Simulation summary

missing C atom near the SiO2/4H-SiC(1-100) interface, 0.2 Å into the 4H-SiC from interface 1, at a site bonded to 1 O + 3 Si by TASK (remark: one site in one model; the defect moves or rebonds away from this site; its rebonding leaves an atom further out short of a bond; not converged with the cell's size; the same calculation in HSE06 missed its lab check) → U_eff = E(q+1) + E(q−1) − 2E(q) at q = -1 -0.28 eV
a Ga vacancy near the interface of pseudomorphic Al0.5Ga0.5N on GaN(0001), 4.1 Å into the Al0.5Ga0.5N from interface 1, the Ga face, (0001), of GaN against Al0.5Ga0.5N, at a site bonded to 4 N by TASK (remark: one site in one model; the defect moves or rebonds away from this site; a broken-symmetry spin state; the same calculation in HSE06 missed its lab check) → U_eff = E(q+1) + E(q−1) − 2E(q) at q = +2 -1.06 eV, U_eff = E(q+1) + E(q−1) − 2E(q) at q = +1 0.60 eV
O vacancy near the amorphous SiO2/β-Ga2O3(-201) interface, 1.0 Å into the β-Ga2O3 from interface 1, at a site bonded to 3 Ga + 1 Si by HISS (remark: one site in one model; not converged with the cell's size; the same calculation in HSE06 missed its lab check) → U_eff = E(q+1) + E(q−1) − 2E(q) at q = +1 -0.47 eV
near-interface oxygen interstitial in Al2O3/4H-SiC(0001), 0.4 Å into the amorphous Al2O3 from interface 2, the C face, (000-1), of 4H-SiC against Al2O3, bonded to 1 C + 2 Si at charge +2, bonded to 1 Al + 1 C at charge -2 by DFT-HSE06 (remark: one site in one model; includes a wider rearrangement of the stack; involves a charge that breaks a bond of the interface's own; not converged with the cell's size; this method missed its lab check) → U_eff = E(q+1) + E(q−1) − 2E(q) at q = 0 2.02 eV, U_eff = E(q+1) + E(q−1) − 2E(q) at q = -1 -1.10 eV
interstitial O near the a-Al2O3/a-In3GaZn2O8 interface, 7.3 Å into the amorphous In3GaZn2O8 from interface 2, bonded to 1 In + 1 O + 1 Zn at charge +2, bonded to 2 In + 2 Zn at charge -2 by DFT-HSE06 (remark: one site in one model; not converged with the cell's size; this method missed its lab check) → U_eff = E(q+1) + E(q−1) − 2E(q) at q = +1 -0.04 eV
As vacancy near the heterointerface of In0.5Ga0.5As grown pseudomorphically on InP(001), 9.6 Å into the In0.5Ga0.5As from interface 2, at a site bonded to 2 Ga + 2 In by TASK (remark: one site in one model; the same calculation in HSE06 missed its lab check) → U_eff = E(q+1) + E(q−1) − 2E(q) at q = +2 -0.52 eV, U_eff = E(q+1) + E(q−1) − 2E(q) at q = +1 1.46 eV
interstitial O near the interface of orthorhombic Hf0.5Zr0.5O2(100) on amorphous SiO2, 0.2 Å into the orthorhombic Hf0.5Zr0.5O2 from interface 1, bonded to 1 Hf + 2 Zr at charge +1, bonded to 1 Hf + 2 Zr at charge -2 by DFT-HSE06 (remark: one site in one model; the defect moves or rebonds away from this site; this method missed its lab check) → U_eff = E(q+1) + E(q−1) − 2E(q) at q = 0 0.95 eV, U_eff = E(q+1) + E(q−1) − 2E(q) at q = -1 -1.56 eV
interstitial O near the a-SiO2/a-InGaZnO4 interface, 1.8 Å into the amorphous SiO2 from interface 1, bonded to 2 Si at charge +2, bonded to 2 Si at charge -2 by HISS (remark: one site in one model; includes a wider rearrangement of the stack; the defect moves or rebonds away from this site; not converged with the cell's size; an unsure charge correction; its depth differs with its charge; the same calculation in HSE06 missed its lab check) → U_eff = E(q+1) + E(q−1) − 2E(q) at q = +1 -0.60 eV
N on O's site near the interface of monoclinic HfO2(001) on amorphous SiO2, 0.5 Å into the monoclinic HfO2 from interface 2, at a site bonded to 2 Hf + 1 Si by TASK (remark: one site in one model; involves a charge at which the stack's own anions bond to each other; the same calculation in HSE06 missed its lab check) → U_eff = E(q+1) + E(q−1) − 2E(q) at q = +1 0.11 eV, U_eff = E(q+1) + E(q−1) − 2E(q) at q = 0 1.04 eV
missing N atom near the interface of an Al2O3 film on Al0.25Ga0.75N(0001), 6.1 Å into the Al0.25Ga0.75N from interface 2, the N face, (000-1), of Al0.25Ga0.75N against Al2O3, at a site bonded to 4 Ga by TASK (remark: one site in one model; not converged with the cell's size; the same calculation in HSE06 missed its lab check) → U_eff = E(q+1) + E(q−1) − 2E(q) at q = +2 -0.07 eV
O vacancy in the interfacial region between an amorphous Al2O3 film and the SnO(001) substrate, 2.8 Å into the SnO from interface 2, at a site bonded to 4 Sn by r2SCAN+rVV10 (remark: one site in one model; not converged with the cell's size; the same calculation in HSE06 missed its lab check) → U_eff = E(q+1) + E(q−1) − 2E(q) at q = +1 0.23 eV
In-site vacancy near the interface of HfO2 atop In-terminated InAs(001), 6.7 Å into the InAs from interface 2, the lower cation-terminated (001) face of InAs against HfO2, at a site bonded to 4 As by TASK (remark: one site in one model; the defect moves or rebonds away from this site; the same calculation in HSE06 missed its lab check) → U_eff = E(q+1) + E(q−1) − 2E(q) at q = +2 -0.90 eV, U_eff = E(q+1) + E(q−1) − 2E(q) at q = +1 1.36 eV
Al on Si's site near the interface of SiO2 on the polar faces of Al0.25Ga0.75N, 5.7 Å into the amorphous SiO2 from interface 2, the N face, (000-1), of Al0.25Ga0.75N against SiO2, at a site bonded to 4 O by TASK (remark: one site in one model; includes a wider rearrangement of the stack; involves a charge at which the stack's own anions bond to each other; not converged with the cell's size; the same calculation in HSE06 missed its lab check) → U_eff = E(q+1) + E(q−1) − 2E(q) at q = +1 -0.70 eV
interstitial H near the interface of SiO2 on Si0.5Ge0.5(001) strained to Si, 1.8 Å into the amorphous SiO2 from interface 1, bonded to 1 Si at charge +1, bonded to 1 Si at charge -1 by TASK (remark: one site in one model; the same calculation in HSE06 missed its lab check) → U_eff = E(q+1) + E(q−1) − 2E(q) at q = 0 0.73 eV
interstitial O near the interface of amorphous Al2O3 on amorphous InGaZnO4, 4.4 Å into the amorphous InGaZnO4 from interface 1, bonded to 2 O at charge +2, bonded to 2 Ga + 1 Zn at charge -2 by DFT-r2SCAN (remark: one site in one model; includes a wider rearrangement of the stack; the defect moves or rebonds away from this site; not converged with the cell's size; the same calculation in HSE06 missed its lab check) → U_eff = E(q+1) + E(q−1) − 2E(q) at q = -1 0.00 eV
a Si vacancy near the interface of Al2O3 on Si(001), 4.6 Å into the Si from interface 1, the upper (001) face of Si against Al2O3, at a site bonded to 4 Si by DFT-r2SCAN (remark: one site in one model; the defect moves or rebonds away from this site; a nearby site is lower; a lower state of another sort isn't counted; includes a wider rearrangement of the stack; not converged with the cell's size; the same calculation in HSE06 missed its lab check) → U_eff = E(q+1) + E(q−1) − 2E(q) at q = -1 -0.33 eV
missing As atom near the interface of an Al2O3 film on In0.5Ga0.5As(110), 7.1 Å into the In0.5Ga0.5As from interface 1, the upper (110) face of In0.5Ga0.5As against Al2O3, at a site bonded to 2 Ga + 2 In by TASK (remark: one site in one model; includes a wider rearrangement of the stack; the same calculation in HSE06 missed its lab check) → U_eff = E(q+1) + E(q−1) − 2E(q) at q = -1 0.92 eV, U_eff = E(q+1) + E(q−1) − 2E(q) at q = -2 -0.17 eV
interstitial H near the a-Al2O3/a-Si3N4 interface, 4.6 Å into the amorphous Al2O3 from interface 1, bonded to 1 O at charge +1, bonded to 1 Al at charge -1 by HISS (remark: one site in one model; the H stays a proton, with its electrons on the stack's own atoms; its depth differs with its charge; the same calculation in HSE06 missed its lab check) → U_eff = E(q+1) + E(q−1) − 2E(q) at q = 0 -3.08 eV
interstitial H near the a-La2O3/a-HfO2 interface, 5.3 Å into the amorphous La2O3 from interface 2, bonded to 1 La + 1 O at charge +1, bonded to 3 La at charge -1 by DFT-r2SCAN (remark: one site in one model; includes a wider rearrangement of the stack; the H stays a proton, with its electrons on the stack's own atoms; the same calculation in HSE06 missed its lab check) → U_eff = E(q+1) + E(q−1) − 2E(q) at q = 0 -2.58 eV
Ga vacancy near the interface of an Al2SiO5 layer on a GaN(0001) substrate, 6.1 Å into the GaN from interface 1, the Ga face, (0001), of GaN against Al2SiO5, at a site bonded to 4 N by DFT-r2SCAN (remark: one site in one model; the same calculation in HSE06 missed its lab check) → U_eff = E(q+1) + E(q−1) − 2E(q) at q = -1 0.41 eV, U_eff = E(q+1) + E(q−1) − 2E(q) at q = -2 0.41 eV
interstitial O in amorphous In-Ga-Zn oxide (In:Ga:Zn = 3:1:2), at a site where it rests at charge 0 as a peroxide ion, with O bonded to Zn at 1.99 Å, In at 2.29 Å, In at 2.36 Å, and O bonded to In at 2.15 Å, In at 2.48 Å by HSE06 (relaxed in HSE06) (remark: a learned potential made the glass; not checked against measurements, and a related check on crystals missed; one site in one model) → effective electron–electron correlation energy U -0.56 eV
interstitial H near the GeO2/Ge(110) interface, 1.3 Å into the amorphous GeO2 from interface 2, bonded to 1 O at charge +1, bonded to 1 O at charge -1 by DFT-r2SCAN (remark: one site in one model; its rebonding leaves an atom further out short of a bond; the H stays a proton, with its electrons on the stack's own atoms; its depth differs with its charge; the same calculation in HSE06 missed its lab check) → U_eff = E(q+1) + E(q−1) − 2E(q) at q = 0 -0.34 eV
interstitial H in the near-interface region of the HfO2/Ga-terminated GaAs(001) system, 2.5 Å into the GaAs from interface 2, the lower cation-terminated (001) face of GaAs against HfO2, bonded to 1 As at charge +1, bonded to 1 Ga at charge -1 by TASK (remark: one site in one model; its depth differs with its charge; the same calculation in HSE06 missed its lab check) → U_eff = E(q+1) + E(q−1) − 2E(q) at q = 0 -0.43 eV